Computed values

## FeB-type TiSi in Pnma, (100) surface, 6.5 Å film
DFT-r2SCAN results
γ_surf: 2.4 J/m2

## TiWGe₂Si₂ in C2, no. 5, (100) surface plane, 6.2 Å thick film
DFT-r2SCAN results
remark: doubtful: it includes the strain energy of another functional's geometry
γ_surf: 1.7 J/m2

## delafossite CuYO₂ in R3̄m, no. 166, (112̄0) surface plane, 3.5 Å thick film
DFT-PBE results
γ_surf: 0.8 J/m2

## Rb2Se3 in Cmc21, (110) surface, 12.5 Å film
PET-OMAD-S (machine-learned potential) results
γ_surf: 0.2 J/m2

## rock-salt NaCl in Fm-3m, (110) surface, 10.0 Å film
DFT (LDA) results
remark: doubtful: it includes the strain energy of another functional's geometry
γ_surf: 0.4 J/m2
experiment: NaCl (Fm-3m): surface energy = 0.3 J/m² (experimental)

## NbWSi4 in C2/m, (100) surface, 12.1 Å film
SevenNet-l3i5 (machine-learned potential) results
γ_surf: 1.6 J/m2

## stishovite (SiO2) in P42/mnm, (110) surface, 11.9 Å film
DFT-PBEsol results
γ_surf: 1.3 J/m2
experiment: SiO2 (phase not stated): mean surface energy = 0.287 J/m²

## TiRu2Al in P4/mmm, (110) surface, 10.7 Å film
DFT-r2SCAN results
γ_surf: 2.6 J/m2

## titanium niobium silicide TiNbSi₄ in Amm2, no. 38, (010) surface plane, 5.3 Å thick film
DFT-PBEsol results
γ_surf: 2.2 J/m2

## scandium aluminum nitride ScAlN₂ in P4/mmm, no. 123, (110) surface plane, 8.6 Å thick film
DFT-r2SCAN results
remark: doubtful: it includes the strain energy of another functional's geometry
γ_surf: 1.1 J/m2

## sodium lithium gallium arsenide Na₂LiGaAs₂ in Cmce, no. 64, (110) surface plane, 13.9 Å thick film
DFT-PBEsol results
remark: doubtful: it includes the strain energy of another functional's geometry
γ_surf: 0.6 J/m2

## Ge3C in P-6m2, (11-20) surface, 7.3 Å film
DFT-PBE results
γ_surf: -0.1 J/m2